Compound  Symmetry  Functional  Result  experimental value
tetragonal PdFe3MnB4  P42mc  DFT-r2SCAN  density 7.56 g/cm³; energy above competing phases 67 meV/atom; cohesive energy 5.38 eV/atom; states at Fermi level 0.41 per eV per atom  -
monoclinic VCrF8  P21  r2SCAN+U+rVV10  density 3.29 g/cm³; energy above competing phases 10 meV/atom  -
tetragonal In5As4P  I4/m  r2SCAN+rVV10  density 6.77 g/cm³; energy above competing phases 207 meV/atom; cohesive energy 3.05 eV/atom; states at Fermi level 0.54 per eV per atom  -
monoclinic ZnMg2Cu2O5  C2/m  DFT-r2SCAN  density 5.49 g/cm³; energy above competing phases 67 meV/atom; cohesive energy 4.45 eV/atom  -
triclinic CrZn2S4  P1  r2SCAN+rVV10  density 3.95 g/cm³; energy above competing phases 68 meV/atom; cohesive energy 3.66 eV/atom; states at Fermi level 0.04 per eV per atom  -
tetragonal Ga2ZnSiN4  I-42m  DFT-r2SCAN  density 5.56 g/cm³; energy above competing phases 11 meV/atom; cohesive energy 4.67 eV/atom  -
trigonal MgTe (magnesium telluride)  P-3m1  r2SCAN+rVV10  density 4.10 g/cm³; cohesive energy 2.76 eV/atom  MgTe (phase not stated): cohesive energy 571 kJ/mol (heats of formation); MgTe (wurtzite, P63mc): density 3.85 g/cm³
trigonal In2YN3  P3m1  DFT-r2SCAN  density 6.52 g/cm³; energy above competing phases 28 meV/atom; cohesive energy 4.57 eV/atom; states at Fermi level 0.10 per eV per atom  -
Cu2ZrRuO6  Pmn21  DFT-r2SCAN  density 6.33 g/cm³; energy above competing phases 78 meV/atom; cohesive energy 5.39 eV/atom  -
monoclinic RuCo2BaO5  Cm  r2SCAN+U  density 6.15 g/cm³; energy above competing phases 50 meV/atom; states at Fermi level 0.18 per eV per atom  -
triclinic Ga2O5Se  P-1  r2SCAN+rVV10  density 5.24 g/cm³; energy above competing phases 34 meV/atom; cohesive energy 4.47 eV/atom  -
FeAsO4  C2221  r2SCAN+U+rVV10  density 3.64 g/cm³; energy above competing phases 94 meV/atom  FeAsO4 (monoclinic, P21/c): density 4.32 g/cm³ (single crystal, specific gravity)
orthorhombic PdGeAs2  P212121  r2SCAN+rVV10  density 7.28 g/cm³; energy above competing phases 7 meV/atom; cohesive energy 3.92 eV/atom; states at Fermi level 0.05 per eV per atom  -
corundum-type gallium oxide  -  r2SCAN+U  density 6.46 g/cm³  density 6.44 g/cm³ (α, X-ray density)
orthorhombic ZrScN  Imma  DFT-r2SCAN  density 5.13 g/cm³; energy above competing phases 84 meV/atom; cohesive energy 6.21 eV/atom; states at Fermi level 0.48 per eV per atom  -
tetragonal SnInMn2Ti4  P-4m2  DFT-r2SCAN  density 6.42 g/cm³; energy above competing phases 24 meV/atom; cohesive energy 4.11 eV/atom; states at Fermi level 0.56 per eV per atom  -
Hf3P4  I-43d  r2SCAN+rVV10  density 9.21 g/cm³; energy above competing phases 151 meV/atom; cohesive energy 6.02 eV/atom; states at Fermi level 0.10 per eV per atom  -
tetragonal Cu2IrTi  P4/nmm  DFT-r2SCAN  density 11.42 g/cm³; cohesive energy 5.30 eV/atom; states at Fermi level 0.50 per eV per atom  -
hexagonal Co3Si5  P-6m2  DFT-r2SCAN  density 5.16 g/cm³; energy above competing phases 180 meV/atom; cohesive energy 4.93 eV/atom; states at Fermi level 0.43 per eV per atom  -
SiO2  I-43m  r2SCAN+rVV10  density 1.81 g/cm³; energy above competing phases 41 meV/atom; cohesive energy 6.52 eV/atom  SiO2 (amorphous, fused quartz fiber): density 2.2 g/cm³; SiO2 (phase not stated): cohesive energy 433 kcal/mol
hexagonal CuPd2Co  P-6m2  DFT-r2SCAN  density 10.44 g/cm³; energy above competing phases 101 meV/atom; cohesive energy 4.18 eV/atom; states at Fermi level 0.83 per eV per atom  -
trigonal Cd5TiK  P3m1  DFT-r2SCAN  density 6.35 g/cm³; energy above competing phases 69 meV/atom; cohesive energy 1.60 eV/atom; states at Fermi level 0.48 per eV per atom  -
MnIr7  Fm-3m  DFT-r2SCAN  density 20.61 g/cm³; cohesive energy 6.78 eV/atom  -
triclinic VSc2CoN4  P-1  DFT-r2SCAN  density 4.81 g/cm³; energy above competing phases 74 meV/atom; cohesive energy 5.93 eV/atom; states at Fermi level 0.21 per eV per atom  -
trigonal BiAgTeSe  P3m1  r2SCAN+rVV10  density 7.27 g/cm³; cohesive energy 2.96 eV/atom  -
Mg2Al2O5  Cmcm  DFT-r2SCAN  density 3.60 g/cm³; energy above competing phases 37 meV/atom; cohesive energy 5.91 eV/atom  -
triclinic Si3B4  P-1  DFT-r2SCAN  density 2.36 g/cm³; energy above competing phases 79 meV/atom; cohesive energy 5.49 eV/atom; states at Fermi level 0.16 per eV per atom  -
δ-aluminum oxyhydroxide  Pmn21  DFT-r2SCAN  density 3.53 g/cm³; energy above competing phases 26 meV/atom; cohesive energy 5.37 eV/atom  density 3.533 g/cm³ (δ)
monoclinic GeSb2Se7  P21/c  r2SCAN+rVV10  density 5.04 g/cm³; energy above competing phases 23 meV/atom; cohesive energy 3.07 eV/atom  -
monoclinic HfLaSbO6  C2/c  r2SCAN+rVV10  density 7.02 g/cm³; energy above competing phases 78 meV/atom; cohesive energy 6.39 eV/atom  -
AuTaWTe5  C2/m  r2SCAN+rVV10  density 9.42 g/cm³; energy above competing phases 37 meV/atom; cohesive energy 4.32 eV/atom; states at Fermi level 0.20 per eV per atom  -
monoclinic RuSnPd2Te6  P2/m  r2SCAN+rVV10  density 8.13 g/cm³; energy above competing phases 40 meV/atom; cohesive energy 3.75 eV/atom; states at Fermi level 0.29 per eV per atom  -